Computed values

Q: What does SevenNet-0 (machine-learned potential) give for Ga$_{2}$LiSc$_{4}$Zn (space group P4/mmm) (remark: without LO-TO splitting)?
A: The top zone-centre optical mode is 260 1/cm.

Task: estimate the HISS result for dimanganese phosphide (Mn$_{2}$P) (space group P6$_{3}$/mmc) (remark: without LO-TO splitting).
Answer: top zone-centre optical mode 536 1/cm

Q: What does PBEsol give for CdGa$_{4}$P$_{4}$S (space group R3m) (remark: without LO-TO splitting)?
A: The top zone-centre optical mode is 376 1/cm.

Task: estimate the PBEsol result for Lu (space group P63/mmc) (+1.5% uniaxial strain along [11-20], other dimensions held) (remark: without LO-TO splitting).
Answer: top zone-centre optical mode 126 1/cm

Task: estimate the MACE-MPA-0 (machine-learned potential) result for Ba$_{6}$Bi$_{3}$Se$_{2}$ (space group I4/mmm) (remark: without LO-TO splitting).
Answer: top zone-centre optical mode 169 1/cm

Task: estimate the PET-MAD-S 1.6 (machine-learned potential) result for Cu$_{6}$GaLa$_{2}$ (space group P-3m1) (remark: without LO-TO splitting).
Answer: top zone-centre optical mode 184 1/cm

Task: estimate the PBEsol result for hafnium zirconate (HfZrO$_{4}$) (space group I4$_{1}$/a) (-0.5% equibiaxial strain in (001)) (remark: without LO-TO splitting).
Answer: top zone-centre optical mode 708 1/cm

Task: estimate the SevenNet-l3i5 (machine-learned potential) result for CsF$_{6}$InSn (space group P312) (remark: without LO-TO splitting).
Answer: top zone-centre optical mode 506 1/cm

Task: estimate the PBEsol result for AlCuHgTe$_{3}$ (space group Cm) (remark: without LO-TO splitting).
Answer: top zone-centre optical mode 316 1/cm

Task: estimate the SevenNet-0 (machine-learned potential) result for F$_{6}$OsSr (space group R-3m) (remark: without LO-TO splitting).
Answer: top zone-centre optical mode 572 1/cm

Q: What does r2SCAN+D3(BJ) give for C$_{38}$H$_{40}$Cl$_{6}$N$_{6}$O$_{2}$S$_{2}$ (space group P-1) (under 2 GPa pressure) (remark: doubtful: the cell isn't fully relaxed; without LO-TO splitting)?
A: The top zone-centre optical mode is 3205 1/cm.

Task: estimate the PBEsol result for Ag$_{2}$Ni$_{5}$Sn (space group I4/mmm) (remark: without LO-TO splitting).
Answer: top zone-centre optical mode 258 1/cm

Q: What does HSE06+D3(BJ) give for C8H6F3NO (space group P-1) (at 3 GPa) (remark: without LO-TO splitting)?
A: The top zone-centre optical mode is 3499 1/cm.

Q: What does PET-OMat-S (machine-learned potential) give for HfMo$_{2}$N$_{5}$Ti$_{2}$ (space group R-3m) (remark: without LO-TO splitting)?
A: The top zone-centre optical mode is 545 1/cm.

Task: estimate the PBEsol result for AsSbSc$_{2}$ (space group R-3m) (remark: without LO-TO splitting).
Answer: top zone-centre optical mode 255 1/cm

Task: estimate the r2SCAN+D3(BJ) result for C$_{10}$H$_{24}$Cu$_{2}$N$_{4}$O$_{8}$ (space group P-1) (under 4 GPa pressure) (remark: not the ground state; without LO-TO splitting).
Answer: top zone-centre optical mode 3217 1/cm